## Co3NiSi8 (C2/m, no. 12), +0.5% biaxial strain parallel to (001)
GGA-PBE results
volume: 13 Å3/atom